- α-cristobalite SiO2(101) with 4.9 NH2 per nm², band of the wag of NH2 bonded to Hf and Si (the lower in wavenumber of 2 such; one mode per cell) at the reacting site after the step N-H* + HfCl4 → N-HfCl3* + HCl, 1.6 nm² cell: rev-vdW-DF2 (remark: such values missed their lab check in r2SCAN+rVV10; one of several forms of this termination; the product may have lower forms) harmonic frequency ω 881 cm⁻¹
- otherwise hydrogen-covered silicon (110) face, band of the rock of CH3 bonded to Si (mixed with the wag of SiH2 bonded to C and Si; the higher in wavenumber of 2 such; 2 modes per cell) at the reacting site after the step SiH3CH3(g) → SiH2CH3* + H* (at two bonded surface atoms (bare Si and bare Si)), cell area 1.3 nm²: r2SCAN+rVV10 (remark: the product may have lower forms) harmonic vibrational frequency (intensity-weighted average) 872 cm⁻¹, harmonic frequency of the deuterated isotopologue (D replacing H) 679 cm⁻¹
- hydroxylated monoclinic HfO₂(1̄11) slab carrying 2.3 bridging and 2.3 terminal OH groups per square nanometer, band of the O-H stretch of OH bonded to Hf and Zn (one mode per cell) at the reacting site after the step O-H* + ZnEt2 → O-ZnEt* + C2H6, cell area 1.3 nm²: r2SCAN+rVV10 (remark: such values missed their lab check in r2SCAN+rVV10; the product may have lower forms) harmonic frequency ω 3768 cm⁻¹, ν_anh (Morse estimate) 3582 cm⁻¹, harmonic frequency of the deuterated isotopologue (D replacing H) 2741 cm⁻¹
- NH₂/H-terminated AlN(101̄0) (one NH₂ on each surface Al, one H on each surface N), band of the rock of CH3 bonded to N (mixed with the Hf-N stretch of N bonded to two C and Hf; the 3rd highest in wavenumber of 3 such; one mode per cell) at the reacting site after the step N-H* + Hf(NMe2)4 → N-Hf(NMe2)3* + HNMe2, cell area 0.9 nm²: r2SCAN+rVV10 (remark: noisy force constants; the product may have lower forms) harmonic frequency ω 531 cm⁻¹, harmonic frequency of the deuterated isotopologue (D replacing H) 467 cm⁻¹
- β-Si3N4(0001) with 6.0 NH2 and 6.0 NH per nm², band of the skeletal bend at CH bonded to two C and Hf (mixed with the bend of CH bonded to two C and Hf; 2 modes per cell) at the reacting site after the step N-H* + Hf(MeCp)2Me(OMe) → N-Hf(MeCp)2(OMe)* + CH4, 1.5 nm² cell: r2SCAN+rVV10 (remark: such values missed their lab check in r2SCAN+rVV10; the product may have lower forms) harmonic vibrational frequency (intensity-weighted average) 868 cm⁻¹
- Ge(001)-(2×1):H surface (termination intact outside the sites involved), band of the rock of SiH3 bonded to Ge (4 modes per cell) at the reacting site after the step Si2H6(g) → SiH3* + SiH3* (at the two atoms of one dimer (bare Ge and bare Ge)), cell area 2.6 nm²: r2SCAN+rVV10 (remark: the product may have lower forms) harmonic vibrational frequency (intensity-weighted average) 505 cm⁻¹, harmonic frequency of the deuterated isotopologue (D replacing H) 377 cm⁻¹
- 4H-SiC, B_Si-V_C, 4H polytype, charge +1, C3v symmetry, local vibrational mode: the only one, mostly of atoms other than the defect's B, 2-fold degenerate, in a phonon gap: RPBE at r2SCAN's lattice (remark: its lab check passed, but had no case like this) harmonic frequency ω 687 cm⁻¹